DFT results

When the ruthenium cobalt nickel silicide Ru2CoNiSi8 (space group No. 12) (under biaxial strain of -1% in the (001) plane) is calculated with GGA-PBE, the lattice constant a is 13.93 Å, the lattice constant b is 3.806 Å, the lattice constant c is 6.430 Å, the density is 5.389 g/cm³, the mean distance to the nearest neighbour is 2.328 Å and the shortest distance from Si to its first shell of neighbours is 2.184 Å.
We ran r²SCAN+rVV10 on W2Mo2Te5SSe2 (space group Cm) (-1.2% biaxial strain in the (100) plane) and found that its lattice constant a is 28.42 Å, its lattice constant b is 3.391 Å, its lattice constant c is 5.865 Å, its density is 8.330 g/cm³, its mean distance to the nearest neighbour is 2.574 Å and its shortest distance from Te to its first shell of neighbours is 2.702 Å.
We ran PBE+U on the calcium gadolinium platinum arsenide Ca2GdPt3As3 (space group No. 109) and found that its lattice constant a is 4.205 Å and its lattice constant c is 44.44 Å.
Experimentally, Sr2RhO4 (K2NiF4 type, I4/mmm) at ambient pressure has a = 3.85, c = 12.9 Å (sample not phase-pure, X-ray diffraction). We ran GGA-PBEsol on Sr2RhO4 (space group I4/mmm) (at 15 GPa) and found that its lattice constant a is 3.764 Å, its lattice constant c is 12.16 Å, its density is 6.598 g/cm³, its mean distance to the nearest neighbour is 2.037 Å, its shortest distance from Sr to its first shell of neighbours is 2.311 Å and its longest distance from Sr to its first shell of neighbours is 2.671 Å.
We ran GGA-PBE on ordered Ge0.5Sn0.5O2 (space group No. 164) (P = 2 GPa) and found that its lattice constant a is 5.840 Å, its lattice constant c is 9.949 Å, its density is 2.885 g/cm³ and its mean distance to the nearest neighbour is 1.799 Å.
When Ga5P3As2 (space group R3m) (-1.5% biaxial strain in the (0001) plane) is calculated with GGA-PBE, the lattice constant a is 3.901 Å, the lattice constant c is 48.82 Å, the density is 4.579 g/cm³, the mean distance to the nearest neighbour is 2.396 Å, the shortest distance from Ga to its first shell of neighbours is 2.380 Å and the longest distance from Ga to its first shell of neighbours is 2.480 Å.
As measured, GeSe (Pnma) at ambient pressure has a density of 5.6 g/cm³. When germanium selenide (space group No. 186) (P = 2 GPa) is calculated with r²SCAN, the lattice constant a is 4.692 Å, the lattice constant c is 5.690 Å, the density is 4.641 g/cm³ and the mean distance to the nearest neighbour is 2.558 Å.
When Pb3Ti2SiO9 (space group P4/mmm) (at 2.5 GPa) is calculated with GGA-PBEsol, the lattice constant a is 3.865 Å, the lattice constant c is 11.38 Å, the density is 8.688 g/cm³, the mean distance to the nearest neighbour is 2.040 Å, the shortest distance from Si to its first shell of neighbours is 1.726 Å and the longest distance from Si to its first shell of neighbours is 1.933 Å.
In experiments on unstrained ZnNi (tetragonal, P4/mmm), a = 2.751, c = 3.211 Å. We ran GGA-PBE on L10 ZnNi (+1% uniaxial strain parallel to [110]) and found that its lattice constant a is 2.732 Å, its lattice constant c is 3.250 Å, its density is 8.495 g/cm³, its mean distance to the nearest neighbour is 2.519 Å, its shortest distance from Zn to its first shell of neighbours is 2.519 Å and its longest distance from Zn to its first shell of neighbours is 2.732 Å.
When the W-Mo compound W5Mo2 (space group No. 139) (under biaxial strain of -1.2% in the (001) plane) is calculated with GGA-PBE, the lattice constant a is 3.140 Å, the lattice constant c is 22.46 Å, the density is 16.66 g/cm³, the mean distance to the nearest neighbour is 2.737 Å, the shortest distance from W to its first shell of neighbours is 2.735 Å and the longest distance from W to its first shell of neighbours is 2.746 Å.
We ran GGA-PBEsol on the sodium indium germanide Na5InGe2 (space group No. 11) (+0.8% uniaxial strain parallel to [100]) and found that its lattice constant a is 5.804 Å, its lattice constant b is 9.287 Å, its lattice constant c is 8.270 Å, its density is 2.813 g/cm³, its mean distance to the nearest neighbour is 2.865 Å and its shortest distance from In to its first shell of neighbours is 2.524 Å.
When GaBP2 (space group No. 160) (-1% uniaxial strain parallel to [0001]) is calculated with GGA-PBEsol, the lattice constant a is 3.516 Å, the lattice constant c is 17.41 Å, the density is 3.809 g/cm³, the mean distance to the nearest neighbour is 2.062 Å, the shortest distance from B to its first shell of neighbours is 1.947 Å and the longest distance from B to its first shell of neighbours is 2.113 Å.